Calculated properties

r2SCAN+rVV10 gives an I atom (in I2Si; bonded to Si, and to Ta of the surface; one of 2 alike) of reacted SiI4 (split into I2Si (on Ta) and 2 × I (on Ta)) on clean, distorted cubic TaN(100) surface (adsorbate coverage of 0.65 per nm²) (remark: the thin slab distorts; the surface is metastable, as it has a lower form; other products may be lower) a d_I-Si of 2.85 angstrom, an I–Ta(surf) bond length of 2.85 angstrom and a height z (z = 0 at the top heavy atom of the adsorbate-free surface) of 2.3 angstrom. r2SCAN+rVV10 gives an I atom (in I3Si; bonded to Si) of reacted SiI4 (split into I3Si (on Hf and O) and I (on Hf)) on pristine (-111) facet of m-HfO$_2$ (adsorbate coverage of 0.76 per nm²) (remark: other products may be lower) a d_I-Si of 2.42 angstrom and a height z (z = 0 at the top heavy atom of the adsorbate-free surface) of 3.0 angstrom.